Relaxed structures from a DFT study of an N vacancy near the interface of amorphous Al2O3 on amorphous Si3N4

They can include metastable forms and reference structures, such as a clean host or a free molecule. Learned potentials proposed many of the starting structures, and made any amorphous part.

A periodic cell (Al52N71O78Si54, charge -1), relaxed in r2SCAN:
255
Lattice="11 0 0 0 11 0 0 0 22.616" pbc="T T T"
N 6.638 2.737 0.146
Si 0.894 6.26 0.147
Si 5.889 1.202 0.177
O 0.111 4.805 0.223
N 4.523 4.842 0.258
N 10.74 1.963 0.413
N 0.143 10.253 0.438
O 10.998 7.564 0.506
Si 5.998 4.215 0.745
Si 10.12 8.93 0.723
Al 2.055 9.974 0.657
N 2.274 3.295 0.756
Al 8.823 2.374 0.945
Si 3.169 1.817 1.03
O 8.689 0.544 1.09
N 2.219 6.127 1.178
N 1.981 0.675 1.277
Si 3.141 4.677 1.29
Si 3.408 7.363 1.334
Si 0.318 0.679 1.525
N 6.76 9.246 1.491
N 8.769 6.032 1.679
N 6.259 0.824 1.794
N 2.859 8.87 1.827
Si 7.542 10.765 2.017
N 6.42 4.622 2.345
N 4.783 6.93 2.265
N 9.47 8.994 2.269
N 4.046 2.073 2.484
N 8.835 3.154 2.671
Si 8.132 4.726 2.67
Si 8.686 7.466 2.664
Si 5.802 8.323 2.669
Si 4.962 0.678 2.853
N 3.615 4.563 3.006
Si 3.812 9.784 2.954
N 10.95 0.303 3.147
Si 5.086 5.45 3.162
N 7.118 7.459 3.387
Si 9.726 10.127 3.612
Si 3.322 2.994 3.725
N 8.131 10.811 3.652
N 2.822 10.867 3.936
N 1.667 2.48 3.961
Si 1.371 0.784 4.092
N 0.361 4.881 4.131
N 9.559 7.198 4.053
Si 8.842 3.081 4.432
N 8.411 4.959 4.45
N 5.582 0.625 4.47
Si 10.178 5.798 4.711
Si 7.211 6.39 4.742
N 5.66 5.633 4.795
Si 7.194 0.414 4.963
Si 0.69 3.518 4.982
N 10.037 9.482 5.183
N 7.632 2.18 5.26
N 4.01 2.744 5.334
N 2.517 8.678 5.305
N 10.207 2.756 5.491
Si 2.664 10.308 5.542
Si 9.356 7.943 5.602
N 1.161 0.246 5.72
Si 4.831 1.282 5.848
N 7.647 7.423 6.018
N 10.261 6.639 6.245
N 7.185 10.271 6.327
Si 5.147 5.509 6.429
Si 10.904 10.383 6.38
N 1.477 3.668 6.525
N 3.78 0.171 6.592
Si 2.878 7.818 6.614
Si 3.155 3.377 6.697
Si 7.132 2.87 6.785
N 4.605 7.192 6.777
N 9.73 0.464 7.056
N 6.009 1.588 7.145
N 3.745 4.903 7.069
Si 7.173 8.623 7.095
Si 10.022 2.124 7.165
N 6.247 4.35 7.253
N 1.809 6.691 7.412
Si 8.347 10.661 7.532
Si 0.126 6.458 7.638
N 8.769 8.976 7.679
N 0.432 9.376 7.678
N 8.6 2.853 7.79
N 3.218 8.912 8.035
N 3.478 2.446 8.12
Si 3.505 0.739 8.181
Si 0.873 3.859 8.155
Si 2.921 5.756 8.311
Si 4.572 7.915 8.302
N 0.234 2.321 8.485
N 10.693 5.006 8.519
N 6.198 8.372 8.597
Si 10.126 8.829 8.651
Si 1.814 9.595 8.693
Si 6.239 1.079 8.795
N 2.037 0.262 8.851
N 7.595 0.02 9.041
Si 6.017 4.033 9.025
N 10.516 7.299 9.02
N 2.143 4.5 9.115
N 4.755 0.433 9.364
Si 8.283 3.22 9.45
N 6.694 2.519 9.54
N 3.849 6.777 9.457
Si 3.27 3.334 9.604
N 7.485 4.796 9.571
Si 1.171 1.477 9.691
N 4.663 4.229 10.034
Si 10.587 5.96 9.987
N 9.893 9.774 10
Si 6.2 8.416 10.325
N 1.567 9.094 10.325
Si 8.368 10.334 10.442
N 2.339 2.37 10.647
Al 3.062 8.078 10.693
N 9.352 3.061 10.79
Si 7.622 5.685 10.921
O 6.3 6.726 10.882
N 4.705 9.07 10.895
Si 4.588 10.821 10.937
N 0.26 0.804 11.003
O 9.246 5.931 11.044
Si 0.272 10.014 10.989
Al 4.533 5.754 11.055
O 0.753 5.932 11.078
N 7.477 9.041 11.228
Si 9.835 1.608 11.572
N 8.633 0.454 11.669
O 3.271 0.05 11.983
O 3.412 6.882 11.978
N 5.673 0.438 12.112
Al 2.645 1.718 12.328
Al 9.273 4.143 12.301
O 7.606 4.934 12.458
O 10.959 9.557 12.463
O 4.95 5.136 12.806
Al 0.975 5.816 12.782
Al 7.341 0.305 12.888
Al 7.274 8.467 13.004
O 3.973 2.752 13.081
O 9.856 2.362 13.172
O 1.978 4.427 13.346
O 10.571 4.754 13.266
Al 5.35 1.763 13.418
Al 4.666 10.258 13.366
O 6.132 7.24 13.496
Al 4.274 7.277 13.492
O 1.431 1.693 13.716
O 1.17 7.201 13.737
Al 6.467 5.484 13.821
O 8.859 8.267 13.817
Al 9.914 9.724 13.751
O 7.077 1.787 13.92
Al 0.584 3.349 13.885
Al 3.664 4.389 13.928
O 6.6 9.863 13.908
O 3.907 8.875 13.972
O 8.734 10.925 14.251
O 4.485 0.6 14.486
Al 8.797 1.741 14.814
O 3.805 6.161 14.779
O 0.264 9.873 14.918
Al 0.884 8.215 15.034
Al 0.99 0.544 15.053
O 7.857 5.98 15.076
O 5.954 4.288 15.164
Al 8.811 7.425 15.411
O 8.743 3.438 15.485
Al 7.456 10.284 15.559
O 10.496 1.278 15.697
O 0.547 3.579 15.667
O 3.381 3.676 15.652
O 10.524 7.412 15.96
O 2.332 0.147 16.11
Al 4.254 0.277 16.201
Al 7.475 4.586 16.179
Al 3.1 6.776 16.235
O 2.189 8.292 16.22
O 8.109 8.792 16.328
O 8.159 0.894 16.417
Al 4.942 3.482 16.498
O 6.028 10.7 16.478
Al 10.067 3.596 16.632
O 1.751 5.695 16.591
Al 1.964 3.941 16.669
O 4.887 1.782 16.887
Al 0.167 6.309 17.186
Al 9.916 0.837 17.344
Al 6.629 1.345 17.295
O 9.784 5.206 17.32
Al 2.325 9.739 17.272
O 6.829 3.218 17.364
O 6.814 5.699 17.549
O 4.175 6.837 17.621
O 3.974 10.129 17.591
O 9.597 2.517 17.958
O 9.587 10.216 18.027
O 4.551 4.191 18.082
Al 5.866 7.002 18.203
Al 8.231 8.982 18.211
O 1.5 3.448 18.299
O 6.378 8.632 18.285
O 0.485 0.842 18.352
O 1.328 9.309 18.609
Al 5.449 10.136 18.584
Al 6.313 4.364 18.734
O 6.721 0.433 18.838
O 0.813 6.477 18.801
O 8.974 7.459 18.807
Al 3.675 6.251 19.267
Al 10.969 10.324 19.284
Al 1.472 1.951 19.413
Al 9.181 5.807 19.392
Al 9.229 3.179 19.521
Al 4.021 3.408 19.648
O 7.92 4.5 19.601
O 3.272 1.828 19.677
O 10.348 4.516 19.757
O 5.39 6.189 19.813
Al 1.103 4.859 19.919
O 3.096 7.766 19.916
Al 1.274 7.865 19.856
O 2.948 4.832 19.965
O 8.045 9.492 20.016
O 4.577 10.206 20.131
O 5.705 3.462 20.175
Al 7.909 0.31 20.291
O 8.124 2.115 20.35
O 10.847 8.812 20.409
O 9.8 0.298 20.452
Al 9.187 8.227 20.613
O 1.403 0.586 20.699
Al 3.359 0.381 20.92
O 1.032 3.193 20.906
O 9.088 6.492 21.095
Al 4.124 8.728 21.109
Al 7.246 3.469 21.189
O 1.152 6.373 21.151
O 5.957 8.135 21.472
Al 10.942 0.554 21.708
O 6.777 0.081 21.794
Al 5.355 6.356 21.836
O 2.852 9.792 21.753
O 6.856 5.302 22.209
O 8.826 3.765 22.251
O 8.822 8.824 22.305
Al 7.011 9.273 22.299
N 4.222 1.228 22.393
O 3.922 7.411 22.357
Al 8.747 5.51 22.536
Si 0.775 3.306 22.565

A periodic cell (Al52N71O78Si54, charge +3), relaxed in r2SCAN:
255
Lattice="11 0 0 0 11 0 0 0 22.616" pbc="T T T"
Si 0.815 6.222 0.135
Si 5.67 1.164 0.238
N 6.479 2.693 0.232
O 0.008 4.782 0.235
N 10.669 1.954 0.369
N 4.48 4.948 0.376
O 10.982 7.563 0.488
N 0.06 10.311 0.453
Si 10.098 8.91 0.692
Si 5.952 4.245 0.756
Al 8.696 2.374 0.942
N 2.173 3.283 0.878
Al 1.907 10.026 0.9
O 8.492 0.57 1.093
Si 3.006 1.808 1.222
N 2.12 6.064 1.22
Si 3.093 4.677 1.337
N 6.747 9.201 1.305
Si 3.137 7.425 1.351
Si 0.026 0.704 1.518
N 8.824 5.985 1.677
N 5.906 0.532 1.823
N 1.765 0.701 1.877
N 2.251 8.7 2.036
Si 7.385 10.723 1.988
Si 5.995 8.133 2.308
N 9.485 8.945 2.26
N 6.451 4.62 2.368
N 3.948 2.019 2.631
Si 8.743 7.424 2.623
N 4.406 7.612 2.613
N 8.848 3.108 2.675
Si 8.221 4.695 2.68
N 10.607 0.463 3.139
Si 4.844 0.664 3.119
N 3.643 4.575 3.062
N 7.095 7.355 3.218
Si 5.217 5.054 3.432
Si 3.275 8.819 3.4
Si 9.591 10.109 3.582
N 7.967 10.7 3.613
Si 1.172 0.95 3.734
N 3.746 10.438 3.689
Si 3.278 3.031 3.819
N 1.636 2.572 3.982
N 0.429 5.017 4.171
N 9.306 7.169 4.164
N 5.687 0.893 4.532
Si 8.923 3.082 4.453
N 8.487 4.907 4.453
Si 7.396 6.439 4.701
Si 10.184 5.851 4.763
N 5.828 5.593 4.868
Si 7.245 0.479 4.983
Si 0.728 3.651 5.045
N 2.805 8.648 5.057
N 10.08 9.483 5.082
N 1.388 0.041 5.185
N 7.773 2.179 5.314
Si 3.011 10.403 5.312
N 4.036 2.871 5.365
N 10.287 2.845 5.518
Si 9.313 8.046 5.734
Si 4.938 1.475 5.918
N 7.589 7.53 5.976
N 10.282 6.723 6.249
Si 0.076 10.403 6.152
N 7.269 10.349 6.315
N 3.855 0.29 6.504
Si 5.297 5.539 6.516
Si 3.008 7.789 6.494
N 1.534 3.764 6.56
N 4.719 7.242 6.713
Si 7.264 2.907 6.837
Si 3.2 3.485 6.753
N 9.924 0.497 6.903
N 3.864 4.972 7.109
Si 7.184 8.718 7.094
N 6.099 1.666 7.173
Si 10.123 2.164 7.182
N 6.367 4.374 7.299
N 1.907 6.704 7.254
Si 8.518 10.713 7.448
N 8.903 8.973 7.508
N 0.574 9.426 7.477
Si 0.23 6.504 7.593
N 8.697 2.832 7.846
N 3.277 8.983 7.791
N 3.555 2.504 8.114
Si 3.574 0.802 8.154
Si 0.905 3.939 8.207
Si 4.622 7.999 8.242
Si 2.985 5.831 8.304
N 0.31 2.376 8.493
N 10.73 5.098 8.508
Si 10.275 8.9 8.516
N 6.243 8.454 8.564
Si 1.908 9.645 8.572
N 2.084 0.318 8.746
Si 6.335 1.083 8.796
N 7.724 0.028 8.951
N 10.764 7.419 8.95
Si 6.109 4.035 9.088
N 2.208 4.575 9.114
N 4.826 0.43 9.305
N 3.882 6.892 9.396
Si 8.361 3.22 9.514
N 6.771 2.506 9.583
Si 3.332 3.394 9.614
N 7.573 4.783 9.618
Si 1.25 1.506 9.685
N 9.994 9.852 9.846
N 4.724 4.293 10.022
Si 10.615 6.108 9.97
N 1.672 9.153 10.208
Si 6.246 8.448 10.303
Si 8.462 10.335 10.381
N 2.409 2.4 10.626
Al 3.118 8.121 10.708
N 9.425 3.072 10.841
O 6.343 6.756 10.835
Si 7.722 5.764 10.907
O 9.235 6.305 10.892
N 4.754 9.108 10.852
Si 0.349 10.02 10.91
Si 4.628 10.856 10.91
N 0.347 0.808 10.991
Al 4.62 5.796 11.076
O 0.756 5.978 11.073
N 7.544 9.07 11.169
N 8.711 0.43 11.632
Si 9.91 1.59 11.571
O 3.3 0.076 11.93
O 3.48 6.91 11.957
N 5.708 0.479 12.075
Al 2.68 1.739 12.328
O 10.946 9.469 12.33
O 7.717 5.004 12.443
Al 9.242 3.976 12.462
Al 7.38 0.322 12.836
O 5 5.146 12.799
Al 0.956 5.814 12.774
Al 7.305 8.477 12.954
O 3.999 2.776 13.072
O 9.854 2.311 13.199
O 2.003 4.454 13.344
O 10.578 4.721 13.262
Al 4.709 10.275 13.346
Al 5.378 1.785 13.404
Al 4.301 7.303 13.504
O 6.161 7.258 13.464
Al 9.934 9.718 13.649
O 1.447 1.712 13.714
O 1.185 7.187 13.738
Al 6.5 5.503 13.808
O 8.871 8.267 13.788
O 6.61 9.872 13.843
O 7.117 1.798 13.882
Al 0.65 3.377 13.917
Al 3.695 4.408 13.927
O 3.918 8.905 13.946
O 8.749 10.905 14.224
O 4.49 0.618 14.457
Al 8.806 1.71 14.819
O 3.834 6.179 14.788
O 0.278 9.877 14.817
Al 0.986 0.542 15.037
Al 0.877 8.219 15.011
O 5.94 4.27 15.149
O 7.845 5.968 15.09
Al 8.801 7.423 15.374
O 8.732 3.43 15.481
Al 7.439 10.263 15.505
O 3.359 3.68 15.646
O 10.493 1.254 15.72
O 0.532 3.589 15.697
O 10.508 7.415 15.952
O 2.313 0.133 16.111
Al 4.237 0.251 16.171
Al 7.439 4.566 16.175
Al 3.086 6.778 16.234
O 2.167 8.29 16.218
O 8.054 8.761 16.308
O 8.141 0.865 16.411
O 6.008 10.683 16.418
Al 4.916 3.451 16.476
Al 10.039 3.594 16.645
O 1.747 5.692 16.627
Al 1.959 3.938 16.687
O 4.849 1.755 16.885
Al 0.151 6.305 17.165
Al 9.851 0.819 17.341
Al 6.582 1.292 17.261
Al 2.292 9.731 17.274
O 6.808 3.182 17.361
O 9.749 5.211 17.374
O 6.761 5.682 17.579
O 3.942 10.13 17.614
O 4.107 6.86 17.676
O 9.555 2.502 17.963
O 4.523 4.158 18.069
O 9.448 10.203 18.087
Al 5.806 6.983 18.234
Al 8.122 8.95 18.152
O 1.467 3.436 18.328
O 6.308 8.632 18.343
O 0.414 0.801 18.394
O 1.259 9.28 18.6
Al 6.274 4.308 18.718
Al 5.341 10.124 18.675
O 6.642 0.401 18.845
O 0.727 6.459 18.817
O 8.87 7.487 18.858
Al 9.147 5.779 19.338
Al 3.588 6.299 19.307
Al 10.874 10.27 19.254
Al 1.429 1.926 19.405
Al 9.146 3.165 19.507
Al 3.951 3.411 19.609
O 7.856 4.481 19.623
O 3.216 1.824 19.728
O 10.288 4.467 19.797
Al 1.051 4.821 19.895
O 5.295 6.199 19.868
Al 1.186 7.848 19.852
O 2.898 4.842 19.963
O 2.998 7.788 20.037
O 5.625 3.461 20.208
O 7.854 9.478 20.235
O 4.417 10.225 20.216
Al 7.811 0.333 20.282
O 9.703 0.263 20.445
O 8.056 2.106 20.383
O 10.778 8.807 20.426
Al 9.126 8.188 20.614
O 1.361 0.587 20.762
O 1.024 3.189 20.948
Al 3.23 0.411 20.994
O 9.051 6.454 21.087
Al 7.141 3.411 21.21
O 1.098 6.324 21.161
Al 3.992 8.775 21.22
O 5.807 8.134 21.479
Al 10.855 0.553 21.658
O 6.587 0.141 21.805
Al 5.284 6.371 21.78
Al 7.001 9.312 22.019
O 2.81 9.86 22.044
O 8.688 3.724 22.311
O 6.79 5.311 22.261
O 8.8 8.774 22.325
N 3.976 1.233 22.544
Al 8.731 5.475 22.512
O 3.849 7.481 22.511
Si 0.714 3.309 22.57

A periodic cell (Al52N71O78Si54, charge +3), relaxed in r2SCAN:
255
Lattice="11 0 0 0 11 0 0 0 22.616" pbc="T T T"
Si 5.802 1.134 0.125
Si 0.899 6.248 0.114
N 6.516 2.68 0.203
O 0.087 4.79 0.243
N 4.597 5.007 0.209
O 3.654 8.416 0.333
N 0.17 10.223 0.416
N 10.822 1.908 0.457
O 0.026 7.537 0.531
Al 2.162 9.793 0.588
N 2.319 3.295 0.745
Si 6.031 4.23 0.715
Si 10.141 8.912 0.681
Si 3.161 1.779 0.978
Al 8.941 2.312 1.007
O 8.559 0.55 1.079
N 2.285 6.142 1.077
Si 3.203 4.709 1.193
N 2.104 0.529 1.297
N 6.776 9.165 1.295
Si 0.439 0.59 1.489
Si 3.22 7.478 1.569
N 8.879 5.969 1.651
N 6.005 0.512 1.764
Si 7.498 10.669 1.967
Si 6.13 7.983 2.238
N 2.178 8.669 2.232
N 9.472 9.007 2.231
N 6.434 4.7 2.313
N 4.7 7.088 2.421
N 4.009 2.098 2.49
Si 8.875 7.402 2.62
N 8.84 3.136 2.695
Si 8.174 4.722 2.651
N 3.646 4.607 2.937
Si 5.029 0.924 3.006
N 10.976 0.304 3.124
Si 5.107 5.462 3.189
N 7.243 7.347 3.263
Si 9.71 10.141 3.571
N 8.08 10.781 3.61
Si 3.299 3.085 3.722
Si 2.51 9.329 3.653
N 2.837 10.962 3.94
N 1.665 2.56 3.958
N 9.673 7.249 4.049
Si 1.304 0.909 4.1
N 0.423 4.958 4.153
Si 8.865 3.102 4.447
N 8.447 4.985 4.436
N 5.585 0.659 4.53
Si 10.217 5.842 4.74
Si 7.258 6.372 4.72
N 5.695 5.655 4.787
Si 7.241 0.434 4.983
Si 0.699 3.595 5.02
N 10.073 9.541 5.142
N 2.603 8.846 5.241
N 7.646 2.205 5.261
N 4.016 2.823 5.319
N 10.231 2.794 5.494
Si 9.373 8.005 5.603
N 1.161 0.326 5.724
Si 2.716 10.579 5.698
Si 4.9 1.435 5.918
N 7.643 7.513 5.905
N 10.23 6.68 6.264
N 7.189 10.314 6.321
Si 5.178 5.564 6.433
Si 10.874 10.455 6.377
N 1.487 3.717 6.543
Si 2.892 7.829 6.572
N 3.857 0.316 6.651
Si 3.163 3.463 6.714
N 4.599 7.284 6.692
Si 7.183 2.943 6.81
N 9.712 0.527 7.03
N 3.761 4.987 7.046
Si 7.183 8.656 7.064
N 6.065 1.666 7.171
Si 10.037 2.182 7.194
N 6.274 4.417 7.245
N 1.809 6.724 7.291
Si 8.349 10.697 7.536
Si 0.131 6.493 7.633
N 8.805 8.997 7.607
N 0.451 9.443 7.622
N 8.629 2.925 7.803
N 3.186 9.01 7.855
N 3.522 2.547 8.126
Si 0.865 3.923 8.185
Si 4.561 8.018 8.249
Si 3.541 0.862 8.265
Si 2.923 5.833 8.29
N 0.246 2.371 8.489
N 10.683 5.067 8.527
N 6.202 8.411 8.537
Si 10.155 8.873 8.619
Si 1.821 9.67 8.658
N 2.049 0.338 8.815
Si 6.271 1.138 8.835
N 7.6 0.044 9.03
Si 6.05 4.1 9.046
N 10.634 7.377 9.001
N 2.149 4.585 9.1
N 4.782 0.508 9.394
N 3.821 6.894 9.384
Si 8.312 3.289 9.479
N 6.722 2.582 9.556
Si 3.277 3.429 9.62
N 7.521 4.856 9.568
Si 1.181 1.533 9.707
N 9.906 9.829 9.949
N 4.674 4.328 10.005
Si 10.581 6.053 10.005
Si 6.203 8.445 10.292
N 1.595 9.155 10.274
Si 8.378 10.353 10.437
N 2.349 2.438 10.636
Al 3.064 8.127 10.713
N 9.369 3.106 10.814
O 6.295 6.763 10.847
N 4.702 9.111 10.805
Si 7.665 5.76 10.914
N 0.273 0.836 10.994
O 9.222 6.19 10.978
Si 0.284 10.048 10.964
Si 4.591 10.851 10.962
Al 4.577 5.811 11.073
O 0.75 5.964 11.082
N 7.481 9.063 11.198
N 8.634 0.478 11.649
Si 9.839 1.625 11.565
O 3.254 0.095 11.937
O 3.445 6.921 11.957
N 5.679 0.437 12.138
Al 2.653 1.751 12.326
Al 9.229 4.038 12.425
O 7.645 4.974 12.432
O 10.951 9.552 12.416
O 4.962 5.156 12.792
Al 0.953 5.818 12.786
Al 7.359 0.317 12.892
Al 7.293 8.467 12.98
O 3.989 2.768 13.068
O 9.828 2.35 13.18
O 1.986 4.444 13.347
O 10.562 4.743 13.267
Al 5.359 1.781 13.437
Al 4.735 10.265 13.428
O 6.145 7.248 13.475
Al 4.286 7.287 13.496
O 1.429 1.707 13.711
O 1.19 7.202 13.733
Al 9.928 9.713 13.727
Al 6.476 5.491 13.804
O 8.87 8.258 13.797
O 7.094 1.792 13.925
Al 0.613 3.367 13.898
Al 3.679 4.397 13.922
O 6.605 9.852 13.904
O 3.912 8.889 13.952
O 8.735 10.906 14.235
O 4.495 0.621 14.51
Al 8.807 1.712 14.826
O 3.832 6.165 14.783
O 0.27 9.866 14.895
Al 0.994 0.54 15.046
Al 0.886 8.211 15.028
O 5.949 4.255 15.132
O 7.862 5.949 15.053
Al 8.82 7.394 15.375
O 8.756 3.419 15.491
O 3.386 3.657 15.64
Al 7.447 10.252 15.553
O 10.488 1.251 15.696
O 0.542 3.574 15.677
O 10.526 7.389 15.956
O 2.33 0.135 16.116
Al 7.463 4.544 16.142
Al 4.239 0.267 16.221
Al 3.097 6.778 16.223
O 2.179 8.287 16.229
O 8.099 8.746 16.316
O 8.155 0.845 16.422
Al 4.945 3.448 16.48
O 6.014 10.663 16.48
O 1.771 5.68 16.593
Al 10.07 3.575 16.652
Al 1.972 3.929 16.651
O 4.876 1.758 16.929
Al 0.192 6.297 17.177
Al 9.878 0.778 17.329
Al 6.619 1.301 17.296
Al 2.311 9.733 17.281
O 6.826 3.179 17.351
O 9.803 5.193 17.38
O 6.83 5.658 17.506
O 4.157 6.851 17.636
O 3.956 10.128 17.636
O 9.594 2.467 17.955
O 4.552 4.183 18.064
Al 5.874 6.965 18.11
O 9.501 10.171 18.114
Al 8.194 8.911 18.172
O 0.454 0.757 18.303
O 1.475 3.439 18.288
O 6.374 8.592 18.298
Al 5.431 10.094 18.607
Al 6.323 4.332 18.718
O 1.368 9.266 18.657
O 6.73 0.366 18.844
O 0.83 6.448 18.807
O 8.936 7.438 18.852
Al 3.699 6.175 19.242
Al 1.43 1.92 19.324
Al 9.212 5.739 19.325
Al 10.962 10.272 19.295
Al 9.197 3.134 19.498
O 3.237 1.772 19.595
Al 4.018 3.342 19.589
O 7.92 4.456 19.593
O 5.465 6.085 19.728
O 10.348 4.436 19.777
Al 1.111 4.805 19.878
Al 1.297 7.832 19.882
O 2.968 4.772 19.962
O 3.143 7.605 20.106
O 5.693 3.421 20.179
O 7.867 9.37 20.234
O 4.604 10.152 20.197
Al 7.885 0.273 20.287
O 8.114 2.067 20.361
O 10.839 8.76 20.416
O 9.733 0.194 20.485
O 1.298 0.667 20.646
Al 9.207 8.129 20.617
Al 3.274 0.372 20.823
O 1.068 3.207 20.926
O 1.137 6.319 21.14
O 9.153 6.39 21.086
Al 7.233 3.375 21.219
Al 4.01 8.758 21.187
O 2.576 9.836 21.493
Al 5.573 6.155 21.567
O 5.742 7.939 21.584
Al 10.904 0.523 21.69
O 6.718 0.061 21.787
Al 7.022 9.201 21.995
O 6.966 5.164 22.155
N 4.158 1.192 22.324
O 8.843 3.605 22.324
O 8.839 8.711 22.32
Si 0.802 3.284 22.546
Al 9.009 5.355 22.519
